Within PBEsol ΔSCF on r2SCAN geometries, a Ta atom (bonded to 1 C at 1.82 Å and 5 N at 2.14 to 2.67 Å; bonded to the added C; 0.3 Å outside the electrode's outer plane) at C on O's site (2.1 Å into the amorphous Al2O3 from the electrode's outer plane) in a stack of amorphous Al2O3 between TaN(001) electrodes with 4.8 more O per nm² (remark: atoms' shifts narrowly missed their lab check; one small model of the interface; the stack has a lower, rebuilt form) is found to have a core-level Ta 4f binding-energy shift (relative to the same atom without the defect) of -1.29 eV, an initial-state part of the Ta 4f shift (relative to the same atom without the defect) of -1.64 eV and a final-state (screening) part of the Ta 4f shift (relative to the same atom without the defect) of 0.35 eV.